{"formula": "InAl₅PSb₅", "sg": "P3m1", "case": "on the lattice of InGa5PSb5", "xc": "DFT-PBEsol", "G_VRH [GPa]": 27.52, "Hill Young's modulus E_H [GPa]": 71.39, "elastic constant C11 [GPa]": 98.44, "elastic constant C12 [GPa]": 41.10, "elastic constant C13 [GPa]": 34.24, "elastic constant C33 [GPa]": 111.9}
{"formula": "SrCuSe₂", "sg": "Cmcm", "xc": "MACE-MPA-0 (machine-learned potential)", "G_VRH [GPa]": 14.22, "Hill Young's modulus E_H [GPa]": 37.89, "ν_VRH": 0.332, "v_L (polycrystal) [km s⁻¹]": 3.433, "transverse acoustic velocity v_T in polycrystalline form [km s⁻¹]": 1.720, "Debye characteristic temperature from elastic data [K]": 192.2}
{"formula": "2H-VTe₂", "xc": "r2SCAN+rVV10", "G_VRH [GPa]": 18.83, "Hill Young's modulus E_H [GPa]": 47.53, "highest spin moment of any atom [Bohr magnetons]": 1.267, "total energy relative to the octahedrally coordinated 1T polytype [meV atom⁻¹]": 27.71, "ν_VRH": 0.262}
{"formula": "SrIn₂", "sg": "P6/mmm", "xc": "PET-OMAD-S (machine-learned potential)", "G_VRH [GPa]": 16.14, "Hill Young's modulus E_H [GPa]": 40.57, "elastic constant C11 [GPa]": 73.16, "elastic constant C12 [GPa]": 23.49, "elastic constant C13 [GPa]": 26.62, "elastic constant C33 [GPa]": 21.51}
{"formula": "HfTiN₂O", "sg": "I4mm", "xc": "DFT-r2SCAN", "G_VRH [GPa]": 46.01, "Hill Young's modulus E_H [GPa]": 126.8, "elastic constant C11 [GPa]": 214.8, "elastic constant C12 [GPa]": 162.0, "elastic constant C13 [GPa]": 132.7}
{"formula": "Pb₂CdSTe₂", "sg": "I4/mmm", "xc": "SevenNet-0 (machine-learned potential)", "G_VRH [GPa]": 11.91, "Hill Young's modulus E_H [GPa]": 30.94, "elastic constant C11 [GPa]": 50.21, "elastic constant C12 [GPa]": 28.23, "elastic constant C13 [GPa]": 2.11, "elastic constant C33 [GPa]": 66.39}
{"formula": "ordered Hf₁.₅Ti₀.₅TaN₃", "sg": "P3m1", "xc": "MACE-MPA-0 (machine-learned potential)", "G_VRH [GPa]": 162.1, "Hill Young's modulus E_H [GPa]": 411.5, "elastic constant C11 [GPa]": 556.2, "elastic constant C12 [GPa]": 201.6, "elastic constant C13 [GPa]": 164.7, "elastic constant C33 [GPa]": 504.5}
{"formula": "AuS", "sg": "C2/m", "xc": "rev-vdW-DF2", "G_VRH [GPa]": 11.88, "Hill Young's modulus E_H [GPa]": 31.44, "relative energy vs. the P21/c polymorph [meV atom⁻¹]": -23.03, "ν_VRH": 0.323}
{"formula": "Ti3Ru2Al", "sg": "P4/mmm", "case": "on the lattice of Ti3Cu2Al", "xc": "PET-OMat-S (machine-learned potential)", "G_VRH [GPa]": 51.96, "Hill Young's modulus E_H [GPa]": 139.8, "elastic constant C11 [GPa]": 323.1, "elastic constant C12 [GPa]": 63.16, "elastic constant C13 [GPa]": 116.0, "elastic constant C33 [GPa]": 163.4}
{"formula": "Ru₃PtAl₄", "sg": "Pmmm", "xc": "SevenNet-0 (machine-learned potential)", "G_VRH [GPa]": 51.25, "Hill Young's modulus E_H [GPa]": 140.5, "ν_VRH": 0.370, "v_L (polycrystal) [km s⁻¹]": 5.213, "transverse acoustic velocity v_T in polycrystalline form [km s⁻¹]": 2.365, "Debye characteristic temperature from elastic data [K]": 331.5}
{"formula": "Cs₂SrZn₂S₄", "sg": "C2/m", "xc": "PET-MAD-S 1.6 (machine-learned potential)", "G_VRH [GPa]": 17.44, "Hill Young's modulus E_H [GPa]": 43.05, "ν_VRH": 0.234, "v_L (polycrystal) [km s⁻¹]": 3.543, "transverse acoustic velocity v_T in polycrystalline form [km s⁻¹]": 2.087, "Debye characteristic temperature from elastic data [K]": 226.2}
{"formula": "Cs₄Au₂PBi", "sg": "Amm2", "xc": "PET-OMat-S+D3(BJ) (machine-learned potential)", "G_VRH [GPa]": 5.93, "Hill Young's modulus E_H [GPa]": 16.02, "ν_VRH": 0.350, "v_L (polycrystal) [km s⁻¹]": 2.030, "transverse acoustic velocity v_T in polycrystalline form [km s⁻¹]": 0.976, "Debye characteristic temperature from elastic data [K]": 96.46}
{"formula": "Ta₂Co₂AlSb", "sg": "I4̄2d", "xc": "SevenNet-0 (machine-learned potential)", "G_VRH [GPa]": 41.81, "Hill Young's modulus E_H [GPa]": 115.9, "elastic constant C11 [GPa]": 235.1, "elastic constant C12 [GPa]": 142.6, "elastic constant C13 [GPa]": 136.4, "elastic constant C33 [GPa]": 231.3}
{"formula": "Hf2S3Se", "sg": "C2/m", "xc": "PET-MAD-S 1.6+D3(BJ) (machine-learned potential)", "G_VRH [GPa]": 19.43, "Hill Young's modulus E_H [GPa]": 48.85, "ν_VRH": 0.257}
{"formula": "Ti₃Co₄", "sg": "I4/mmm", "xc": "PET-OMat-S (machine-learned potential)", "G_VRH [GPa]": 64.17, "Hill Young's modulus E_H [GPa]": 167.8, "elastic constant C11 [GPa]": 223.3, "elastic constant C12 [GPa]": 122.1, "elastic constant C13 [GPa]": 105.3, "elastic constant C33 [GPa]": 203.1}
{"formula": "CuCdGe2As4", "sg": "I-4", "xc": "MACE-MPA-0 (machine-learned potential)", "G_VRH [GPa]": 20.65, "Hill Young's modulus E_H [GPa]": 55.30, "elastic constant C11 [GPa]": 76.24, "elastic constant C12 [GPa]": 52.44, "elastic constant C13 [GPa]": 47.03, "elastic constant C33 [GPa]": 70.90}
{"formula": "LaNiCuSi₂", "sg": "P4/nmm", "xc": "SevenNet-0 (machine-learned potential)", "G_VRH [GPa]": 35.66, "Hill Young's modulus E_H [GPa]": 96.87, "elastic constant C11 [GPa]": 155.0, "elastic constant C12 [GPa]": 83.55, "elastic constant C13 [GPa]": 96.42, "elastic constant C33 [GPa]": 164.8}
{"formula": "Sb₂AsTe", "sg": "R3̄m", "xc": "PET-OMat-S (machine-learned potential)", "G_VRH [GPa]": 16.03, "Hill Young's modulus E_H [GPa]": 44.44, "elastic constant C11 [GPa]": 90.89, "elastic constant C12 [GPa]": 57.84, "elastic constant C13 [GPa]": 58.04, "elastic constant C33 [GPa]": 66.48}
{"formula": "KPb₂F₅", "sg": "I4/mmm", "xc": "vdW-DF3-opt2", "G_VRH [GPa]": 18.00, "Hill Young's modulus E_H [GPa]": 44.95, "elastic constant C11 [GPa]": 95.81, "elastic constant C12 [GPa]": 26.74, "elastic constant C13 [GPa]": 9.21}
{"formula": "Mo₂IrAg₂Pt₃", "sg": "Pmm2", "xc": "PET-OMat-S (machine-learned potential)", "G_VRH [GPa]": 68.08, "Hill Young's modulus E_H [GPa]": 184.6, "ν_VRH": 0.356, "v_L (polycrystal) [km s⁻¹]": 4.410, "transverse acoustic velocity v_T in polycrystalline form [km s⁻¹]": 2.085, "Debye characteristic temperature from elastic data [K]": 278.9}
{"formula": "Ag2CdSnS4", "sg": "Ama2", "xc": "SevenNet-l3i5 (machine-learned potential)", "G_VRH [GPa]": 13.20, "Hill Young's modulus E_H [GPa]": 36.39, "ν_VRH": 0.378, "v_L (polycrystal) [km s⁻¹]": 3.789, "transverse acoustic velocity v_T in polycrystalline form [km s⁻¹]": 1.676, "Debye characteristic temperature from elastic data [K]": 191.6}
{"formula": "MgSc₂ZrO", "sg": "P4/mmm", "xc": "MACE-MPA-0 (machine-learned potential)", "G_VRH [GPa]": 53.76, "Hill Young's modulus E_H [GPa]": 137.2, "elastic constant C11 [GPa]": 142.3, "elastic constant C12 [GPa]": 79.57, "elastic constant C13 [GPa]": 77.94, "elastic constant C33 [GPa]": 162.9}
{"formula": "SrTeSe₂", "sg": "P4mm", "xc": "PET-OMat-S (machine-learned potential)", "G_VRH [GPa]": 10.26, "Hill Young's modulus E_H [GPa]": 28.24, "elastic constant C11 [GPa]": 74.82, "elastic constant C12 [GPa]": 61.60, "elastic constant C13 [GPa]": 9.35, "elastic constant C33 [GPa]": 55.94}
{"formula": "TiAu₄", "sg": "Pnma", "xc": "EAM (force field)", "G_VRH [GPa]": 26.82, "Hill Young's modulus E_H [GPa]": 75.91, "relative energy vs. the I4/m polymorph [meV atom⁻¹]": -1.47, "ν_VRH": 0.415, "v_L (polycrystal) [km s⁻¹]": 3.413, "transverse acoustic velocity v_T in polycrystalline form [km s⁻¹]": 1.299}